{"compound": "BiBO3", "space_group": "P21/c", "method": "HSE06 hybrid DFT", "theoretical bandgap energy [eV]": 4.4}